With GGA-PBEsol, we obtain for AgIn2SbTe2 (I-4m2) an elastic tensor component C44 of 21.47 GPa, a VRH Poisson's ratio of 0.337, a polycrystalline longitudinal elastic wave velocity v_l of 3.322 km s⁻¹, a shear sound speed (polycrystalline) of 1.648 km s⁻¹ and a Debye temperature from elastic constants of 170.6 K.

With PET-MAD-S 1.6 (machine-learned potential), we obtain for AgCuZnPbTe4 (I-4) an elastic tensor component C44 of 20.58 GPa, a VRH Poisson's ratio of 0.353, a polycrystalline longitudinal elastic wave velocity v_l of 3.127 km s⁻¹, a shear sound speed (polycrystalline) of 1.490 km s⁻¹ and a Debye temperature from elastic constants of 158.1 K.

With Stillinger-Weber (force field), we obtain for Cd3Zn3S2Se4 (P3m1) an elastic tensor component C44 of 28.97 GPa, a VRH Poisson's ratio of 0.279, a polycrystalline longitudinal elastic wave velocity v_l of 4.554 km s⁻¹, a shear sound speed (polycrystalline) of 2.522 km s⁻¹ and a Debye temperature from elastic constants of 289.4 K.

Calculations on Mg2NiZn (Fm-3m) with HSE yield an elastic tensor component C44 of 65.27 GPa and a VRH Poisson's ratio of 0.293.

Calculations on CaAgInSi2 (I-4m2) with MACE-MPA-0 (machine-learned potential) yield an elastic tensor component C44 of 8.09 GPa, a VRH Poisson's ratio of 0.389, a polycrystalline longitudinal elastic wave velocity v_l of 3.956 km s⁻¹, a shear sound speed (polycrystalline) of 1.688 km s⁻¹ and a Debye temperature from elastic constants of 206.3 K.

Calculations on Ti2Al3 (P4/m) with PET-MAD-S 1.6 (machine-learned potential) yield an elastic tensor component C44 of 98.83 GPa, a VRH Poisson's ratio of 0.203, a polycrystalline longitudinal elastic wave velocity v_l of 7.484 km s⁻¹, a shear sound speed (polycrystalline) of 4.567 km s⁻¹ and a Debye temperature from elastic constants of 597.4 K.

Calculations on In2Al2AsSb3 (P3m1) with PET-MAD-S 1.6+D3(BJ) (machine-learned potential) yield an elastic tensor component C44 of 18.99 GPa, a VRH Poisson's ratio of 0.298, a Vickers hardness (empirical model) of 3.633 GPa, a polycrystalline longitudinal elastic wave velocity v_l of 4.087 km s⁻¹, a shear sound speed (polycrystalline) of 2.192 km s⁻¹ and a Debye temperature from elastic constants of 234.5 K.

With MACE-MPA-0 (machine-learned potential), we obtain for NiAgBi4 (P4/mmm) an elastic tensor component C44 of 5.65 GPa, a VRH Poisson's ratio of 0.411, a polycrystalline longitudinal elastic wave velocity v_l of 2.611 km s⁻¹, a shear sound speed (polycrystalline) of 1.013 km s⁻¹ and a Debye temperature from elastic constants of 113.6 K.

With PET-MAD-S 1.6 (machine-learned potential), we obtain for CdZn5S4Te2 (P3m1) an elastic tensor component C44 of 19.57 GPa, a VRH Poisson's ratio of 0.316, a polycrystalline longitudinal elastic wave velocity v_l of 4.379 km s⁻¹, a shear sound speed (polycrystalline) of 2.273 km s⁻¹ and a Debye temperature from elastic constants of 265.4 K.

Calculations on CdHgZn2S4 (R3m) with SevenNet-0 (machine-learned potential) yield an elastic tensor component C44 of 15.93 GPa, a VRH Poisson's ratio of 0.352, a polycrystalline longitudinal elastic wave velocity v_l of 4.059 km s⁻¹, a shear sound speed (polycrystalline) of 1.940 km s⁻¹ and a Debye temperature from elastic constants of 227.4 K.

Calculations on WPt (P4/nmm) with PET-OMAD-S (machine-learned potential) yield an elastic tensor component C44 of 57.13 GPa, a VRH Poisson's ratio of 0.372, a polycrystalline longitudinal elastic wave velocity v_l of 4.329 km s⁻¹, a shear sound speed (polycrystalline) of 1.953 km s⁻¹ and a Debye temperature from elastic constants of 264.0 K.

With PET-OMAD-S (machine-learned potential), we obtain for Ti4CP2N (P-3m1) an elastic tensor component C44 of 186.6 GPa, a VRH Poisson's ratio of 0.230, a polycrystalline longitudinal elastic wave velocity v_l of 8.668 km s⁻¹, a shear sound speed (polycrystalline) of 5.134 km s⁻¹ and a Debye temperature from elastic constants of 739.4 K.

Calculations on Ga4AlP3As2 (R3m) with PET-MAD-S 1.6 (machine-learned potential) yield an elastic tensor component C44 of 39.65 GPa, a VRH Poisson's ratio of 0.242, a Vickers hardness (empirical model) of 6.791 GPa, a polycrystalline longitudinal elastic wave velocity v_l of 5.558 km s⁻¹, a shear sound speed (polycrystalline) of 3.243 km s⁻¹ and a Debye temperature from elastic constants of 386.3 K.

Calculations on ordered GeS0.5Se0.5 (R-3m) with GGA-PBEsol yield an elastic tensor component C44 of 72.99 GPa, a VRH Poisson's ratio of 0.202, a polycrystalline longitudinal elastic wave velocity v_l of 5.112 km s⁻¹, a shear sound speed (polycrystalline) of 3.124 km s⁻¹ and a Debye temperature from elastic constants of 377.0 K.

With PET-OMat-S (machine-learned potential), we obtain for Ga2AlP2As (I-4m2) an elastic tensor component C44 of 57.49 GPa, a VRH Poisson's ratio of 0.243, a Vickers hardness (empirical model) of 6.755 GPa, a polycrystalline longitudinal elastic wave velocity v_l of 5.847 km s⁻¹, a shear sound speed (polycrystalline) of 3.407 km s⁻¹ and a Debye temperature from elastic constants of 402.9 K.

With PET-MAD-S 1.6 (machine-learned potential), we obtain for Ra4SrO5 (I4/m) an elastic tensor component C44 of 21.43 GPa, a VRH Poisson's ratio of 0.341, a polycrystalline longitudinal elastic wave velocity v_l of 3.395 km s⁻¹, a shear sound speed (polycrystalline) of 1.667 km s⁻¹ and a Debye temperature from elastic constants of 198.0 K.

With PET-OMAD-S (machine-learned potential), we obtain for HfNi2P2 (P-3m1) an elastic tensor component C44 of 64.20 GPa, a VRH Poisson's ratio of 0.327, a polycrystalline longitudinal elastic wave velocity v_l of 5.542 km s⁻¹, a shear sound speed (polycrystalline) of 2.809 km s⁻¹ and a Debye temperature from elastic constants of 390.1 K.

With PET-MAD-S 1.6 (machine-learned potential), we obtain for SrMgPd6 (P4/mmm) an elastic tensor component C44 of 42.30 GPa, a VRH Poisson's ratio of 0.370, a polycrystalline longitudinal elastic wave velocity v_l of 3.918 km s⁻¹, a shear sound speed (polycrystalline) of 1.780 km s⁻¹ and a Debye temperature from elastic constants of 233.0 K.

Calculations on Cd2MgSTe2 (I-4m2) with PET-OMAD-S+D3(BJ) (machine-learned potential) yield an elastic tensor component C44 of 14.71 GPa, a VRH Poisson's ratio of 0.388, a polycrystalline longitudinal elastic wave velocity v_l of 3.529 km s⁻¹, a shear sound speed (polycrystalline) of 1.510 km s⁻¹ and a Debye temperature from elastic constants of 164.6 K.

With PET-MAD-S 1.6 (machine-learned potential), we obtain for Ti4Ru (I4/m) an elastic tensor component C44 of 60.15 GPa, a VRH Poisson's ratio of 0.307, a polycrystalline longitudinal elastic wave velocity v_l of 5.917 km s⁻¹, a shear sound speed (polycrystalline) of 3.124 km s⁻¹ and a Debye temperature from elastic constants of 410.1 K.

With GGA-PBEsol, we obtain for PdNiCl6 (R-3) (remark: not the ground state) an elastic tensor component C44 of 34.12 GPa, a largest single-site spin moment (m_max) of 1.180 Bohr magnetons, a VRH Poisson's ratio of 0.247, a polycrystalline longitudinal elastic wave velocity v_l of 4.316 km s⁻¹, a shear sound speed (polycrystalline) of 2.501 km s⁻¹ and a Debye temperature from elastic constants of 306.4 K.

Calculations on HfZrW2Ge2 (I4mm) with PET-OMAD-S (machine-learned potential) yield an elastic tensor component C44 of 63.74 GPa and a VRH Poisson's ratio of 0.361.

Calculations on Ti2NbV3N6 (R3) with PET-OMat-S (machine-learned potential) yield an elastic tensor component C44 of 185.2 GPa, a VRH Poisson's ratio of 0.249, a polycrystalline longitudinal elastic wave velocity v_l of 9.080 km s⁻¹, a shear sound speed (polycrystalline) of 5.252 km s⁻¹ and a Debye temperature from elastic constants of 816.4 K.

Calculations on strontium thiogallate (I422) with PET-MAD-S 1.6+D3(BJ) (machine-learned potential) yield an elastic tensor component C44 of 26.10 GPa, a VRH Poisson's ratio of 0.240, a polycrystalline longitudinal elastic wave velocity v_l of 4.607 km s⁻¹, a shear sound speed (polycrystalline) of 2.694 km s⁻¹ and a Debye temperature from elastic constants of 312.1 K.

Calculations on Ga2AlBAs4 (P-42m) with PET-OMAD-S (machine-learned potential) yield an elastic tensor component C44 of 51.78 GPa, a VRH Poisson's ratio of 0.266, a Vickers hardness (empirical model) of 6.300 GPa, a polycrystalline longitudinal elastic wave velocity v_l of 5.171 km s⁻¹, a shear sound speed (polycrystalline) of 2.920 km s⁻¹ and a Debye temperature from elastic constants of 354.9 K.

With PET-MAD-S 1.6 (machine-learned potential), we obtain for KAg3Se2 (P-3m1) an elastic tensor component C44 of 11.04 GPa, a VRH Poisson's ratio of 0.271, a polycrystalline longitudinal elastic wave velocity v_l of 2.369 km s⁻¹, a shear sound speed (polycrystalline) of 1.327 km s⁻¹ and a Debye temperature from elastic constants of 142.1 K.

With GGA-PBEsol, we obtain for Li2Ca2AsP (P-4m2) an elastic tensor component C44 of 13.47 GPa, a highest Gamma-point phonon wavenumber of the calculated cell of 346.6 cm^-1, a VRH Poisson's ratio of 0.302, a polycrystalline longitudinal elastic wave velocity v_l of 5.271 km s⁻¹, a shear sound speed (polycrystalline) of 2.805 km s⁻¹ and a Debye temperature from elastic constants of 328.2 K.

With GGA-PBEsol, we obtain for AgIn3As2Te2 (P-4m2) an elastic tensor component C44 of 24.08 GPa, a VRH Poisson's ratio of 0.335, a polycrystalline longitudinal elastic wave velocity v_l of 3.572 km s⁻¹, a shear sound speed (polycrystalline) of 1.778 km s⁻¹ and a Debye temperature from elastic constants of 190.0 K.

With PET-OMat-S (machine-learned potential), we obtain for HfZrCu (P4/mmm) an elastic tensor component C44 of 64.21 GPa, a VRH Poisson's ratio of 0.306, a polycrystalline longitudinal elastic wave velocity v_l of 4.223 km s⁻¹, a shear sound speed (polycrystalline) of 2.233 km s⁻¹ and a Debye temperature from elastic constants of 278.1 K.

Calculations on CaZnPtGe2 (I-4m2) with PET-OMAD-S (machine-learned potential) (remark: doubtful: the cell is unstable against strain in DFT) yield an elastic tensor component C44 of 31.31 GPa and a VRH Poisson's ratio of 0.352.

Calculations on BaYAu2 (P4/mmm) with PET-OMat-S (machine-learned potential) yield an elastic tensor component C44 of 12.13 GPa, a VRH Poisson's ratio of 0.340, a polycrystalline longitudinal elastic wave velocity v_l of 2.792 km s⁻¹, a shear sound speed (polycrystalline) of 1.374 km s⁻¹ and a Debye temperature from elastic constants of 151.6 K.

Calculations on WPdSi2 (P4/mmm) with PET-OMAD-S (machine-learned potential) yield an elastic tensor component C44 of 35.87 GPa, a VRH Poisson's ratio of 0.399, a polycrystalline longitudinal elastic wave velocity v_l of 4.955 km s⁻¹, a shear sound speed (polycrystalline) of 2.028 km s⁻¹ and a Debye temperature from elastic constants of 284.9 K.